Calculated properties

BST50 (space group Imm2) / rigid-ion Morse (force field) (remark: doubtful) / energy relative to the composition-weighted average of BaTiO$_3$ and SrTiO$_3$ in their Amm2 forms 5.878 meV atom⁻¹